{"compound": "hydroxyl-covered (0001) face of alpha-Al2O3 with 15.3 bridged OH groups/nm²", "system": "band of the antisymmetric C-H stretch of CH2 bonded to two C (one mode per cell) at the reacting site after the step Ru(chd)(CO)3 → Ru(chd)(CO)2* + CO (chd = 1,3-cyclohexadiene), A_cell = 1.4 nm²", "method": "r2SCAN+rVV10", "remark": "not checked against measurements; the product may have lower forms", "IR intensity per cell from the dynamic dipole normal to the surface [km/mol]": 0.1}
{"compound": "uncovered (0001) face of cobalt", "system": "band of the antisymmetric C-H stretch of CH3 bonded to C (2 modes per cell) at the reacting site after the step EtSH → SEt* + H* (EtSH dissociates at a bond to H), A_cell = 0.8 nm²", "method": "DFT (PBEsol)", "remark": "not checked against measurements; the product may have lower forms", "IR intensity per cell from the dynamic dipole normal to the surface [km/mol]": 4.8}
{"compound": "H-saturated Si(100)-2×1 (two H per dimer, one on each Si)", "system": "band of the bend of BH bonded to B and Si (the higher in wavenumber of 2 such; one mode per cell) at the reacting site after the step Si-H* + B2H6 → Si-B2H5* + H2, A_cell = 1.2 nm²", "method": "rev-vdW-DF2", "remark": "not checked against measurements; the product may have lower forms", "IR intensity per cell from the dynamic dipole normal to the surface [km/mol]": 9.9}
{"compound": "H-saturated Ge(100)-2×1 (two H per dimer, one on each Ge)", "system": "band of the rock of CH3 bonded to C (mixed with the skeletal bend at N bonded to two C and Hf; skeletal bend at Hf bonded to Ge and three N; the 3rd highest in wavenumber of 3 such; 2 modes per cell) at the reacting site after the step Ge-H* + Hf(NEtMe)4 → Ge-Hf(NEtMe)3* + HNEtMe, A_cell = 1.3 nm²", "method": "rev-vdW-DF2", "remark": "not checked against measurements; the product may have lower forms", "IR intensity per cell from the dynamic dipole normal to the surface [km/mol]": 1.3}
{"compound": "La2O3(0001) (hexagonal, hydroxylated, 10.0 OH/nm²)", "system": "band of the Hf-Cl stretch of Cl bonded to Hf (one mode per cell) at the reacting site after the step O-H* + O-HfCl3* → (O)2HfCl2* + HCl (earlier: HfCl4 binds at O-H and loses Cl as HCl), A_cell = 1.2 nm²", "method": "rev-vdW-DF2", "remark": "not checked against measurements; one of several forms of this termination; the product may have lower forms; less sure, as it couples to atoms that were held", "IR intensity per cell from the dynamic dipole normal to the surface [km/mol]": 41}
{"compound": "bare Rh(111)", "system": "band of the symmetric Rh-F stretch of F bonded to three Rh (one mode per cell) at the reacting site before the step F* + H* → HF (earlier: HF dissociates at a bond to H), 1.0 nm² cell", "method": "rev-vdW-DF2", "remark": "not checked against measurements", "IR intensity per cell from the dynamic dipole normal to the surface [km/mol]": 7.4}
{"compound": "Si0.5Ge0.5(100) with OH at each dimer's Si site and H at its Ge site, arranged on alternate sides of the dimer row", "system": "band of the Si-O stretch of O bonded to Mo and Si (mixed with the Mo-O stretch of O bonded to Mo and Si; bend of GeH bonded to three Si; one mode per cell) at the reacting site after the step O-H* + MoO2Cl2 → O-MoO2Cl* + HCl, A_cell = 1.2 nm²", "method": "DFT (PBEsol)", "remark": "not checked against measurements; one random arrangement of the alloy; the product may have lower forms; rough, from few k-points", "infrared intensity per cell, sum of the two in-plane polarizations [km/mol]": 27}
{"compound": "zinc-blende ZnS(110), with one H2S for each top Zn, a third of them split into SH and H", "system": "band of the S-H stretch of weakly hydrogen-bonded SH2 bonded to Zn (the 4th highest in wavenumber of 4 such; one mode per cell), 1.2 nm² cell", "method": "DFT (PBEsol)", "remark": "not checked against measurements; rough, from few k-points", "infrared intensity per cell, sum of the two in-plane polarizations [km/mol]": 4100}
{"compound": "(101) surface of α-cristobalite SiO2 with 4.9 Q³ silanols/nm²", "system": "band of the Hf-N stretch of N bonded to two C and Hf (mixed with the skeletal bend at N bonded to two C and Hf; symmetric N-C stretch of CH3 bonded to N; one mode per cell) at the reacting site before the step O-Hf(C5H5)(NMe2)(OH)* + H2O → O-Hf(C5H5)(OH)2* + HNMe2 (earlier: HfCp(NMe2)3 binds at O-H and loses NMe2 as HNMe2, then H2O replaces the grafted group's NMe2 with OH, releasing HNMe2), A_cell = 1.6 nm²", "method": "rev-vdW-DF2", "remark": "not checked against measurements", "IR intensity per cell from the dynamic dipole normal to the surface [km/mol]": 3.1}
{"compound": "amorphous InGaZnO4 with 6.9 OH per nm²", "system": "band of the antisymmetric C-H stretch of CH3 bonded to C (4 modes per cell) at the reacting site after the step O-AlMe(OiPr)* + H2O → O-Al(OH)(OiPr)* + CH4 (earlier: AlMe2(OiPr) monomer binds at O-H and loses Me as CH4), 1.2 nm² cell", "method": "DFT (PBEsol)", "remark": "not checked against measurements; one small patch, and a learned potential made the glass; the product may have lower forms; rough, from few k-points", "infrared intensity per cell, sum of the two in-plane polarizations [km/mol]": 39}
{"compound": "β-Si3N4(0001) with surface densities of 6.0 nm⁻² for NH2 and 6.0 nm⁻² for NH", "system": "band of the symmetric Ru-C stretch of CH bonded to two C and Ru (mixed with the skeletal bend at Ru bonded to five C and N; one mode per cell) at the reacting site after the step N-H* + Ru(EtCp)(dmpd) → N-Ru(EtCp)* + Hdmpd (dmpd = 2,4-dimethylpentadienyl), A_cell = 1.5 nm²", "method": "r2SCAN+rVV10", "remark": "not checked against measurements; the product may have lower forms; less sure, as it couples to atoms that were held", "IR intensity per cell from the dynamic dipole normal to the surface [km/mol]": 0.8}
{"compound": "HfO2(001) (monoclinic, hydroxylated, 7.6 bridging OH/nm²)", "system": "band of the bend of OH bonded to two Hf (the 3rd highest in wavenumber of 3 such; 4 modes per cell), A_cell = 1.1 nm²", "method": "HSE06-D3(BJ)", "remark": "not checked against measurements; less sure, as it couples to atoms that were held", "IR intensity per cell from the dynamic dipole normal to the surface [km/mol]": 110}